## hydroxylated monoclinic HfO2(-111), with 2.3 terminal OH and 2.3 bridging OH per nm², O atom (in Br2HHfO; bonded to H and Hf, and to Hf of the surface) of the adsorbed product of the step O-HfBr3* + H2O → O-HfBr2(OH)* + HBr (earlier: HfBr4 binds at O-H and loses Br as HBr), coverage 0.76 per nm²
r2SCAN on r2SCAN+rVV10 geometries results
remark: the product may have lower forms
Bader atomic charge q(O) in the electronic ground state: -1.27 e
Bader charge on core-ionised O, counting the hole's positive charge: -0.96 e
Bader electron gain ΔN of the adsorbate in response to core ionization (overestimates the transferred charge): 0.26